Computed values

monoclinic Mn3Ni2IrSi6 [C2/m] was studied in LDA, where its density of states within about 0.4 eV of the Fermi energy equals 0.486 states/eV per atom.